Simulation summary

formula; symmetry; case; method; remark; result
GdVO4 (gadolinium vanadium oxide); -; slab cut parallel to the (100) plane, ~7 Å thick; GGA-PBEsol; -; maximum local spin moment 6.855 Bohr magnetons
Mn3As (manganese arsenide); P21/m, #11; Pb substitutional on As (PbAs), site fraction 1/8; r²SCAN; -; maximum local spin moment 4.213 Bohr magnetons
perovskite GdInO3 (001) surface; -; 8.3 Å thick film; PBEsol+SOC; -; "maximum local spin moment 6.742 Bohr magnetons; maximum absolute local orbital moment 0.019 Bohr magnetons"
MoGaO4; I41md; -; vdW-DF2; -; maximum local spin moment 0.834 Bohr magnetons
K2LiCrF6; Fm-3m; -; LMBJ; -; maximum local spin moment 2.718 Bohr magnetons
ThCrS3 (thorium chromium sulfide); Pnma, #62; (001) slab, 11.7 Å thick film; HISS; not the ground state; maximum local spin moment 3.447 Bohr magnetons
Sr2Ru2O7 (strontium ruthenium oxide); I41/amd, #141; N substitutional on O (NO) (next to 4 Sr), site fraction 1/28; HSE12s; -; maximum local spin moment 1.819 Bohr magnetons
In2MnZr2S6 (indium manganese zirconium sulfide); C2/m, #12; (010) slab, 5.4 Å thick film; r²SCAN; not the ground state; maximum local spin moment 3.925 Bohr magnetons